DFT results

At the LAK on r2SCAN geometries level, a Zn atom (neighbours O at 1.84, 1.90 and 1.97 Å; nearest metal Ga at 3.14 Å; 2.07 Å from the defect) at an O vacancy (charge +1; the missing O was bonded to 2 Ga and 1 Zn; nearest metals Ga at 1.8 Å, Zn at 2.1 Å, Ga at 2.7 Å, Zn at 3.1 Å and Zn at 3.6 Å) in amorphous InGaZnO4 of low density (5.24 g/cm³) (remark: not checked against measurements; a learned potential made the glass; the isotropic part lacks core polarization; this form is never the stable one in HSE06) shows an isotropic part of the ⁶⁷Zn hyperfine interaction of -1.9 MHz, a ⁶⁷Zn hyperfine principal value (smallest in magnitude) of -5.1 MHz, a ⁶⁷Zn hyperfine tensor eigenvalue of second-largest magnitude of 6.4 MHz and a ⁶⁷Zn hyperfine coupling A_zz (largest-magnitude principal value) of -6.8 MHz.
At the DFT (r2SCAN) level, a Zn atom (neighbours O at 1.92, 2.03 and 2.06 Å; H at 1.70 Å; nearest metal Zn at 3.16 Å; 1.7 Å from the defect) at an O vacancy holding one H (charge 0; as H on metal; the missing O was bonded to 4 Zn; nearest metals Zn at 2.0 Å, Zn at 2.0 Å, Zn at 2.0 Å, Zn at 2.2 Å and Zn at 3.2 Å) in amorphous In-Ga-Zn-O (In:Ga:Zn = 1:3:6) (remark: not checked against measurements; a learned potential made the glass; it may ionize in a larger cell; the isotropic part lacks core polarization; this form is never the stable one in HSE06) shows an isotropic part of the ⁶⁷Zn hyperfine interaction of 30.0 MHz, a ⁶⁷Zn hyperfine principal value (smallest in magnitude) of 27.8 MHz, a ⁶⁷Zn hyperfine tensor eigenvalue of second-largest magnitude of 28.0 MHz and a ⁶⁷Zn hyperfine coupling A_zz (largest-magnitude principal value) of 34.1 MHz.